Calculated properties

## α-cristobalite SiO2(101) with 4.9 single silanols per nm², reaction O-H* + GeF4 → O-GeF3* + HF (first ligand exchange), 1.63 nm² cell
r2SCAN+rVV10 results
remark: not checked against measurements
binding energy of the reactant to the surface (negative if bound): -0.74 eV
E_rxn (non-interacting reactants to non-interacting products): -0.17 eV